Q: What does PBEsol + spin-orbit coupling give for PdAuBi<sub>2</sub> intermetallic (P-3m1, No. 164)?
A: The phonon energy ħω below which 50% of the resistivity ρ(77 K) arises is 7.1 meV.

Task: estimate the r²SCAN result for PdP3 (Im-3).
Answer: phonon energy ħω below which 50% of the resistivity ρ(77 K) arises 18 meV

Q: What does r²SCAN give for ordered Zr<sub>0.25</sub>Ti<sub>0.75</sub>Sb<sub>0.5</sub>P<sub>0.5</sub> (P3m1, No. 156)?
A: The phonon energy ħω below which 50% of the resistivity ρ(77 K) arises is 22 meV.

Task: estimate the r²SCAN result for the barium silicide BaSi<sub>6</sub> (Cmcm, No. 63).
Answer: phonon energy ħω below which 50% of the resistivity ρ(77 K) arises 11 meV

Task: estimate the r²SCAN result for SmZn2 (Imma).
Answer: phonon energy ħω below which 50% of the resistivity ρ(77 K) arises 9.8 meV

Q: What does PBEsol + spin-orbit coupling give for Sn4P3 (R-3m)?
A: The phonon energy ħω below which 50% of the resistivity ρ(77 K) arises is 12 meV.

Task: estimate the r²SCAN result for YNiGa<sub>2</sub> intermetallic (Cmcm, No. 63).
Answer: phonon energy ħω below which 50% of the resistivity ρ(77 K) arises 13 meV

Task: estimate the r²SCAN result for Ca<sub>4</sub>Cu<sub>3</sub>Zn intermetallic (Pmm2, No. 25).
Answer: phonon energy ħω below which 50% of the resistivity ρ(77 K) arises 11 meV

Task: estimate the r²SCAN result for Ni2CuAl (P4/mmm).
Answer: phonon energy ħω below which 50% of the resistivity ρ(77 K) arises 16 meV

Task: estimate the PBEsol + spin-orbit coupling result for MgPdBi (F-43m).
Answer: phonon energy ħω below which 50% of the resistivity ρ(77 K) arises 9.7 meV

Q: What does PBEsol + spin-orbit coupling give for the barium iridium boride BaIr<sub>2</sub>B<sub>2</sub> (I4/mmm, No. 139)?
A: The phonon energy ħω below which 50% of the resistivity ρ(77 K) arises is 12 meV.

Task: estimate the PBEsol + spin-orbit coupling result for NiCuAuZn intermetallic (Pmmm, No. 47).
Answer: phonon energy ħω below which 50% of the resistivity ρ(77 K) arises 12 meV

Q: What does PBEsol give for the rhodium zinc boride Rh<sub>7</sub>Zn<sub>5</sub>B<sub>3</sub> (Pmma, No. 51)?
A: The phonon energy ħω below which 50% of the resistivity ρ(77 K) arises is 15 meV.

Task: estimate the r²SCAN result for the holmium ruthenium silicide HoRuSi (Pnma, No. 62).
Answer: phonon energy ħω below which 50% of the resistivity ρ(77 K) arises 13 meV

Q: What does r²SCAN give for As<sub>4</sub>La<sub>8</sub>PS<sub>3</sub> (R-3m, No. 166)?
A: The phonon energy ħω below which 50% of the resistivity ρ(77 K) arises is 14 meV.

Task: estimate the r²SCAN result for the calcium iridium germanide Ca<sub>3</sub>Ir<sub>4</sub>Ge<sub>4</sub> (I-43m, No. 217).
Answer: phonon energy ħω below which 50% of the resistivity ρ(77 K) arises 11 meV

Q: What does r²SCAN give for boron carbide (B<sub>13</sub>C<sub>2</sub>)?
A: The phonon energy ħω below which 50% of the resistivity ρ(77 K) arises is 28 meV.

Q: What does r²SCAN give for the neodymium nickel silicide NdNiSi<sub>2</sub> (Cmcm, No. 63)?
A: The phonon energy ħω below which 50% of the resistivity ρ(77 K) arises is 15 meV.

Q: What does PBEsol + spin-orbit coupling give for PdTe<sub>2</sub> (palladium ditelluride) (P-3m1, No. 164)?
A: The phonon energy ħω below which 50% of the resistivity ρ(77 K) arises is 11 meV.

Q: What does r²SCAN give for Ti<sub>4</sub>VRh<sub>3</sub> intermetallic (I4/mmm, No. 139)?
A: The phonon energy ħω below which 50% of the resistivity ρ(77 K) arises is 18 meV.

Task: estimate the r²SCAN result for Y2Ni3PdGe4 (P-4m2).
Answer: phonon energy ħω below which 50% of the resistivity ρ(77 K) arises 13 meV

Task: estimate the r²SCAN result for WC-type ruthenium monoboride.
Answer: phonon energy ħω below which 50% of the resistivity ρ(77 K) arises 28 meV

Task: estimate the r²SCAN result for SrRu2Ge2 (I4/mmm).
Answer: phonon energy ħω below which 50% of the resistivity ρ(77 K) arises 12 meV

Q: What does r²SCAN give for L12 Pt<sub>3</sub>Ti?
A: The phonon energy ħω below which 50% of the resistivity ρ(77 K) arises is 13 meV.